{"formula": "chalcopyrite MgSnAs2", "sg": "I-42d", "case": "at 600 K", "xc": "r2SCAN+rVV10", "lattice thermal conductivity (a) [W/(m K)]": 5.7, "lattice thermal conductivity (b) [W/(m K)]": 5.7, "lattice thermal conductivity (c) [W/(m K)]": 6.0}
{"formula": "bazirite (barium zirconium silicate)", "case": "at 300 K", "xc": "r2SCAN", "cubic forces at classical thermal displacements percent of harmonic": 14, "four phonon percent of heat carrying phonons scattering": 9, "tunnelling percent of conductivity": 15}